Calculated properties

When a Si dangling bond back-bonded to two O and one Ge near the SiO₂/Ge(001) interface (1.1 Å into the amorphous SiO2 from interface 2, total charge 0, reaction: Si• + HF → Si-F + H) is calculated with HISS (remark: one path at one site in one model; not checked against measurements), the ΔE(∞), reactants and products each at infinite separation is -0.65 eV.

When the SiO₂/Si(001) interface with a Si dangling bond backed by two Si and one O (model 3) (0.7 Å into the Si from interface 2, total charge 0, reaction: Si• + HF → Si-F + H) is calculated with RPBE (remark: one path at one site in one model; not checked against measurements), the ΔE(∞), reactants and products each at infinite separation is 0.63 eV.

When a Ge dangling bond (backed by two Ge and one O) near the interface of GeO2 on Ge(001) (0.9 Å into the Ge from interface 1, total charge 0, reaction: Ge• + H2 → Ge-H + H) is calculated with DFT-r2SCAN (remark: one path at one site in one model; not checked against measurements), the ΔE(∞), reactants and products each at infinite separation is 1.70 eV.

When a Si dangling bond (backed by two Si and one O) near the interface of Al2O3 on Si(001) (0.6 Å into the Si from interface 2, the lower (001) face of Si against Al2O3, total charge 0, reaction: Si• + HCl → Si-Cl + H) is calculated with r²SCAN+rVV10 (remark: one path at one site in one model; an end point may not be fully relaxed; not checked against measurements), the ΔE(∞), reactants and products each at infinite separation is 0.08 eV.